Computed values

[r2SCAN+rVV10] substrate-free ZrO2 film with a thickness of 6 cation layers, cut parallel to the (100) plane of the polar Pca21 crystal, polar axis along c, 2 H2O adsorbed on each surface per 26 Å² cell (remark: not checked against measurements): cation layer 1–2 spacing (surface layer = 1, avg. of both sides) = 2.659 Å, cation layer 2–3 spacing (surface layer = 1, avg. of both sides) = 2.639 Å, cation layer 3–4 spacing (surface layer = 1, avg. of both sides) = 2.639 Å
[r2SCAN+rVV10] substrate-free Hf0.5Zr0.5O2 film with a thickness of 6 cation layers, cut parallel to the (001) plane of the polar Pca21 crystal, polar axis along c, alternating Hf/Zr layers, uptake of 4 H2O per 26 Å² on each face, face polarity labels taken from the as-cut slab (remark: not checked against measurements; the film left that phase as it relaxed, and what it became depends on the search): distance between cation planes 1 and 2, counting from the positively polarised side = 2.774 Å, distance between cation planes 2 and 3, counting from the positively polarised side = 2.346 Å, distance between cation planes 3 and 4, counting from the positively polarised side = 2.807 Å, distance between cation planes 4 and 5, counting from the positively polarised side = 2.346 Å, distance between cation planes 5 and 6, counting from the positively polarised side = 2.773 Å
[r2SCAN+rVV10] freestanding HfO2 membrane with (110) faces and 6 cation layers, derived from the tetragonal P42/nmc polymorph, orientation referred to a 3.6 Å × 3.6 Å × 5.2 Å cell, in-plane strain εxx = εyy = -1.5%, uncovered faces (remark: not checked against measurements; it may have no barrier to the lower form; only metastable): cation layer 1–2 spacing (surface layer = 1, avg. of both sides) = 2.604 Å, cation layer 2–3 spacing (surface layer = 1, avg. of both sides) = 2.566 Å, cation layer 3–4 spacing (surface layer = 1, avg. of both sides) = 2.551 Å